DFT results

r2SCAN predicts that ZrAu2Zn in P4/mmm has a mean atomic volume of 17.6 Å³/atom.
r2SCAN gives rhombohedral LiIn2P2 in #166 a mean atomic volume of 23.0 Å³/atom.
r2SCAN+rVV10 gives CuSnCl3 in R3c a mean atomic volume of 24.6 Å³/atom.
r2SCAN gives monoclinic LiTeF5 in #5 a mean atomic volume of 14.8 Å³/atom.